single interstitial Zn atom in a-Zr2Al2O7, in charge state +2, mean value across supercells; DD-PBE0 on r2SCAN geometries (remark: not checked against measurements; a learned potential made the glass; a lower path may be missing); barrier to migrate 10 Å from its lowest site 2.38 eV